ceria (CeO2) (Fm-3m), Gd on Ce's site
functional: DFT-HSE06
remark: r2SCAN misplaces the host's 4f levels; the host's gap may be too narrow; not checked against measurements
transition level above valence band (+3/+2): 0.31 eV
transition level below conduction band (+3/+2): 3.31 eV
transition level above valence band (+2/+1): 1.01 eV
transition level below conduction band (+2/+1): 2.62 eV
transition level above valence band (+1/-1): 1.09 eV
transition level below conduction band (+1/-1): 2.54 eV

monoclinic HfO₂ (P2₁/c), complex of a nitrogen-for-oxygen substitution and a nitrogen-for-oxygen substitution, 3-fold Hf-coordinated O site (mean distance 2.08 Å) and 3-fold Hf-coordinated O site (mean distance 2.08 Å), total magnetic moment 2 μB for q = +2 and 1 μB for q = +1
functional: HISS
remark: the spin is unsure; this method missed its lab check
transition level above valence band (+2/+1): 3.09 eV
transition level below conduction band (+2/+1): 3.48 eV

rutile SnO2 (P42/mnm), Pd on Sn's site, net spin 1 μB at charge +1 and 0 μB at charge 0
functional: DFT-HSE06
transition level above valence band (+1/0): 0.25 eV
transition level below conduction band (+1/0): 2.61 eV

CuAu-type In₀.₅Ga₀.₅As, platinum-for-gallium substitution, ordered alloy, lowest-energy configuration for each charge state
functional: DD-r2SCAN
remark: not checked against measurements
transition level above valence band (0/-1): 0.50 eV
pressure coefficient of the transition level's height above the valence band (0/-1): -2 meV/GPa
pressure coefficient of the transition level's depth below the conduction band (0/-1): 101 meV/GPa

ordered In₀.₂₅Al₀.₇₅As (P4̄3m), cobalt at an interstitial site, ordered phase of the alloy
functional: r2SCAN with HSE06 band edges
remark: a lower state may be missing; less sure for a partly filled d or f shell
transition level above valence band (+1/0): 1.60 eV
transition level below conduction band (+1/0): 0.55 eV
transition level above valence band (0/-1): 2.00 eV
transition level below conduction band (0/-1): 0.15 eV

α-Al2O3 (R-3c), C on Al's site next to C on O's site, in its lowest form at each charge
functional: DFT-r2SCAN
remark: not checked against measurements
transition level above valence band (-1/-3): 4.83 eV
pressure coefficient of the transition level's height above the valence band (-1/-3): 37 meV/GPa
pressure coefficient of the transition level's depth below the conduction band (-1/-3): 13 meV/GPa

sinoite (Si₂ON₂), silver-for-silicon substitution
functional: DFT-HSE06
remark: less sure for a partly filled d or f shell; a charge may not be stable; an unsure finite-size correction; the carriers may be the host's own; the host's gap may be too narrow
transition level above valence band (-3/-5): 6.59 eV
transition level below conduction band (-3/-5): 0.01 eV

baddeleyite (ZrO₂), complex of a magnesium-for-zirconium substitution and an yttrium-for-zirconium substitution, most favourable atomic arrangement for each defect charge
functional: DD-r2SCAN
remark: the pair may not be bound; its two charges lie on unlike sites or axes; not checked against measurements
transition level above valence band (-1/-3): 1.92 eV
pressure coefficient of the transition level's height above the valence band (-1/-3): 8 meV/GPa
pressure coefficient of the transition level's depth below the conduction band (-1/-3): -6 meV/GPa